DFT results

We ran LC-ωPBE-D3(BJ)/SMD//B3LYP-D4 on the aqueous oxidation of the Si-Si bond of SiF2-Si on an edge of a ten-atom cage cut from silicon and capped with H, as on a (100) face (a cluster model of silicon) by peracetic acid (3 further explicit waters, etchant at 1 mol/L, multistep oxidation) (remark: this method missed its lab check) and found that its Gibbs energy of the reactant complex relative to the separated reactants (25 °C) is 20.1 kJ/mol, its Gibbs energy of the first transition state relative to the separated reactants (Si-O forms and H transfer, 25 °C) is 36.6 kJ/mol, its Gibbs energy of the intermediate relative to the separated reactants (adduct, 25 °C) is 33.1 kJ/mol, its Gibbs energy of the second transition state relative to the separated reactants (Si-O forms, Si-Si breaks, O-O breaks and H transfer, 25 °C) is 68.0 kJ/mol and its Gibbs energy of the product complex relative to the separated reactants (25 °C) is -496.8 kJ/mol.
When the aqueous cleavage of the Si-N bond of Si(NH2)2F-NHSiH3 (a cluster model of silicon nitride) by OH⁻ with N(CH3)4⁺ (3 further explicit waters, etchant at 1 mol/L, its parts already together, associative path) is calculated with ωB97M-V/SMD//B3LYP-D4 (remark: this method missed its lab check), the Gibbs energy of the reactant complex relative to the separated reactants (25 °C) is 23.8 kJ/mol, the Gibbs energy of the first transition state relative to the separated reactants (Si-O forms and H transfer, 25 °C) is 42.1 kJ/mol, the Gibbs energy of the first intermediate relative to the separated reactants (adduct, 25 °C) is -10.6 kJ/mol, the Gibbs energy of the second transition state relative to the separated reactants (H transfer, 25 °C) is 29.7 kJ/mol, the Gibbs energy of the second intermediate relative to the separated reactants (adduct, 25 °C) is 26.8 kJ/mol and the Gibbs energy of the product complex relative to the separated reactants (25 °C) is -32.9 kJ/mol.
When the aqueous cleavage of the Ge-H bond of GeH(GeH3)2-H (a cluster model of germanium) by OH⁻ with N(CH3)4⁺ (3 further explicit waters, etchant at 1 mol/L, its parts already together, direct path with no adduct) is calculated with ωB97M-V/C-PCM//B3LYP-D4 (remark: this method missed its lab check), the Gibbs energy of the reactant complex relative to the separated reactants (25 °C) is 34.8 kJ/mol, the Gibbs energy of the intermediate relative to the separated reactants (with the bond broken and a new group on the center, 25 °C) is 106.9 kJ/mol and the Gibbs energy of the product complex relative to the separated reactants (25 °C) is 14.0 kJ/mol.
We ran ωB97M-V/C-PCM//B3LYP-D4 on aqueous-phase Si-N cleavage by HF + H3PO4 in Si(NHSiH3)2F-NHSiH3 (SiN cluster model) (3 further explicit waters, etchant at 1 mol/L, its parts already together, associative path) (remark: this method missed its lab check) and found that its Gibbs energy of the reactant complex relative to the separated reactants (25 °C) is 29.8 kJ/mol, its Gibbs energy of the first transition state relative to the separated reactants (Si-F forms and H transfer, 25 °C) is 49.8 kJ/mol, its Gibbs energy of the first intermediate relative to the separated reactants (adduct, 25 °C) is -3.7 kJ/mol, its Gibbs energy of the second transition state relative to the separated reactants (2 H transfers, 25 °C) is 23.8 kJ/mol, its Gibbs energy of the second intermediate relative to the separated reactants (adduct, 25 °C) is 14.2 kJ/mol and its Gibbs energy of the third transition state relative to the separated reactants (Si-O forms, 25 °C) is 19.0 kJ/mol.
When the Ti–O bond-breaking reaction of the TiO2 model cluster Ti(OH)3-OTi(OH)3 with HO2⁻ (O–O bond retained) in water (3 further explicit waters, etchant at 1 mol/L, a path on which the metal first binds the new group) is calculated with r²SCAN-D4/SMD//B3LYP-D4 (remark: this method missed its lab check; includes the metal's uptake of water; the metal may hold too few waters; forms with a further bridge, which can be much lower, were left out), the Gibbs energy of the reactant complex relative to the separated reactants (25 °C) is -50.7 kJ/mol, the Gibbs energy of the first transition state relative to the separated reactants (Ti-O forms, 25 °C) is -25.4 kJ/mol, the Gibbs energy of the first intermediate relative to the separated reactants (with the bond whole and a new group other than water on the metal, 25 °C) is -33.6 kJ/mol, the Gibbs energy of the second transition state relative to the separated reactants (H transfer, 25 °C) is -42.1 kJ/mol, the Gibbs energy of the second intermediate relative to the separated reactants (with the bond whole and a new group other than water on the metal, 25 °C) is -65.9 kJ/mol and the Gibbs energy of the third transition state relative to the separated reactants (Ti-O forms and 2 H transfers, 25 °C) is -71.7 kJ/mol.
We ran LC-ωPBE-D3(BJ)/SMD//B3LYP-D4 on the aqueous cleavage of the Si-O bond of Si(CH2Cl)(OH)2-OSiH3 (a cluster model of a low-k film or a silane's monolayer) by HF2⁻ (3 further explicit waters, etchant at 1 mol/L, associative path) (remark: this method missed its lab check) and found that its Gibbs energy of the reactant complex relative to the separated reactants (25 °C) is 15.2 kJ/mol, its Gibbs energy of the first transition state relative to the separated reactants (Si-F forms and H transfer, 25 °C) is 58.9 kJ/mol, its Gibbs energy of the intermediate relative to the separated reactants (adduct, 25 °C) is 40.3 kJ/mol, its Gibbs energy of the second transition state relative to the separated reactants (Si-O breaks and H transfer, 25 °C) is 61.6 kJ/mol and its Gibbs energy of the product complex relative to the separated reactants (25 °C) is 25.7 kJ/mol.
When the aqueous cleavage of the Si-O bond of Si(OH)3-OSiF3 (a cluster model of SiO2) by acid hydrolysis with H3O⁺ (3 further explicit waters, etchant at 1 mol/L, associative path) is calculated with ωB97M-V/C-PCM//B3LYP-D4 (remark: this method missed its lab check; probably too high, as the hydronium must stay beside the bond), the Gibbs energy of the reactant complex relative to the separated reactants (25 °C) is 35.8 kJ/mol, the Gibbs energy of the first transition state relative to the separated reactants (Si-O forms, 25 °C) is 69.5 kJ/mol, the Gibbs energy of the intermediate relative to the separated reactants (adduct, 25 °C) is 71.3 kJ/mol, the Gibbs energy of the second transition state relative to the separated reactants (Si-O breaks and H transfer, 25 °C) is 84.3 kJ/mol and the Gibbs energy of the product complex relative to the separated reactants (25 °C) is 52.9 kJ/mol.
When the oxidation of the Si-Si bond in the silicon cluster model Si(OH)3-SiH3 by H2O2 in aqueous solution (6 further explicit waters, etchant at 1 mol/L, multistep oxidation) is calculated with PBE0-D3(BJ)/SMD//B3LYP-D4 (remark: this method missed its lab check), the Gibbs energy of the reactant complex relative to the separated reactants (25 °C) is 8.2 kJ/mol, the Gibbs energy of the intermediate relative to the separated reactants (adduct, 25 °C) is 65.6 kJ/mol, the Gibbs energy of the second transition state relative to the separated reactants (Si-O forms, Si-Si breaks, O-O breaks and 2 H transfers, 25 °C) is 80.5 kJ/mol and the Gibbs energy of the product complex relative to the separated reactants (25 °C) is -518.5 kJ/mol.
When the hydrolysis of the Si–C bond in Si(CH2SiH3)(OH)2-CH2SiH3 (a cluster model of SiC or SiCO) by water in aqueous solution (3 further explicit waters, in pure water, direct path with no adduct) is calculated with ωB97M-V/SMD//B3LYP-D4 (remark: this method missed its lab check), the Gibbs energy of the reactant complex relative to the separated reactants (25 °C) is 10.1 kJ/mol, the Gibbs energy of the transition state relative to the separated reactants (Si-O forms, Si-C breaks and 4 H transfers, 25 °C) is 189.2 kJ/mol and the Gibbs energy of the product complex relative to the separated reactants (25 °C) is -69.8 kJ/mol.
We ran LC-ωPBE-D3(BJ)/SMD//B3LYP-D4 on OH⁻-mediated Ti–O bond scission in the TiO2 model cluster Ti(OH)3-OTi(OH)3 in water (3 further explicit waters, etchant at 1 mol/L, hydrolysis) (remark: this method missed its lab check; includes the metal's uptake of water; the metal may hold too few waters; forms with a further bridge, which can be much lower, were left out) and found that its Gibbs energy of the reactant complex relative to the separated reactants (25 °C) is -37.1 kJ/mol, its Gibbs energy of the transition state relative to the separated reactants (Ti-O breaks, 25 °C) is 1.6 kJ/mol and its Gibbs energy of the product complex relative to the separated reactants (25 °C) is -15.3 kJ/mol.
When the aqueous cleavage of the Si-B bond of Si(OH)3-BH3⁻ (a cluster model of boron-doped silicon) by OH⁻ (3 further explicit waters, etchant at 1 mol/L, dissociative path) is calculated with ωB97M-V/SMD//B3LYP-D4 (remark: this method missed its lab check; continuum solvation is poor at so high a charge), the Gibbs energy of the reactant complex relative to the separated reactants (25 °C) is 13.5 kJ/mol, the Gibbs energy of the first transition state relative to the separated reactants (Si-B breaks and 2 H transfers, 25 °C) is 138.3 kJ/mol, the Gibbs energy of the intermediate relative to the separated reactants (with the bond broken and nothing in its place, 25 °C) is 30.1 kJ/mol, the Gibbs energy of the second transition state relative to the separated reactants (Si-O forms, 25 °C) is 58.1 kJ/mol and the Gibbs energy of the product complex relative to the separated reactants (25 °C) is -105.0 kJ/mol.
When the aqueous cleavage of the Si-Si bond of Si(OSiH3)2(SiH3)-SiH3 (a cluster model of silicon under its native oxide) by F⁻ (3 further explicit waters, etchant at 1 mol/L, associative path) is calculated with ωB97M-V/SMD//B3LYP-D4 (remark: this method missed its lab check), the Gibbs energy of the reactant complex relative to the separated reactants (25 °C) is 24.8 kJ/mol, the Gibbs energy of the first intermediate relative to the separated reactants (adduct, 25 °C) is 25.1 kJ/mol, the Gibbs energy of the second transition state relative to the separated reactants (Si-Si breaks, 25 °C) is 46.4 kJ/mol, the Gibbs energy of the second intermediate relative to the separated reactants (with the bond broken and a new group on the center, 25 °C) is 38.9 kJ/mol, the Gibbs energy of the third transition state relative to the separated reactants (H transfer, 25 °C) is 58.6 kJ/mol and the Gibbs energy of the product complex relative to the separated reactants (25 °C) is -93.0 kJ/mol.